Task: estimate the r2SCAN+rVV10 result for a free-standing (010) film of 6 cation layers cut from antipolar orthorhombic (Pbca) HfO2 (indexed on a 10.0 × 5.2 × 5.0 Å cell, with 5 H2O taken up on each face per 50 Å² cell) (remark: not checked against measurements).
Answer: cation layer 1–2 spacing (surface layer = 1, avg. of both sides) 2.622 Å, cation layer 2–3 spacing (surface layer = 1, avg. of both sides) 2.609 Å and cation layer 3–4 spacing (surface layer = 1, avg. of both sides) 2.609 Å

Task: estimate the r2SCAN+rVV10 result for an unsupported (111) nanosheet comprising 5 cationic layers of m-ZrO2 (P21/c) (H2O uptake: 1 per 49 Å² per face) (remark: not checked against measurements).
Answer: cation layer 1–2 spacing (surface layer = 1, avg. of both sides) 2.845 Å and cation layer 2–3 spacing (surface layer = 1, avg. of both sides) 2.848 Å

Q: What does r2SCAN+rVV10 give for a free-standing (100) film of 8 cation layers cut from tetragonal (P42/nmc) Hf0.5Zr0.5O2 (indexed on a 3.6 × 3.6 × 5.2 Å cell, Hf and Zr in alternate planes, at -3% biaxial strain, bare) (remark: not checked against measurements; the film left that phase as it relaxed, and what it became depends on the search)?
A: The separation of cation layers 1 and 2 (layer 1 at the face with the higher vacuum level) is 1.681 Å, the separation of cation layers 2 and 3 (layer 1 at the face with the higher vacuum level) is 2.018 Å, the separation of cation layers 3 and 4 (layer 1 at the face with the higher vacuum level) is 2.008 Å, the separation of cation layers 4 and 5 (layer 1 at the face with the higher vacuum level) is 1.951 Å, the separation of cation layers 5 and 6 (layer 1 at the face with the higher vacuum level) is 2.010 Å and the separation of cation layers 6 and 7 (layer 1 at the face with the higher vacuum level) is 2.010 Å.